First-principles data

crystal & system & theory & remark & binding energy E_b of the hafnium 4f7/2 level with respect to the vacuum level of the surface without adsorbates (calibrated to one measured line) [eV] \\
\hline
bare monoclinic HfO2(001) & Hf atom (bonded to 3 N and 5 C, and to 2 O of the surface) of intact adsorbed HfCp(NMe2)3, coverage 0.95 per nm² & r²SCAN ΔSCF on r²SCAN+rVV10 geometries & its lab check passed, but had no case like this; the surface is metastable, as it has a lower form; partly dissociated, with a bond stretched by over 18%; its calibration, in a metal, may not carry over; a bond of the surface opens; less sure for a transition metal in a compound & 21.36 \\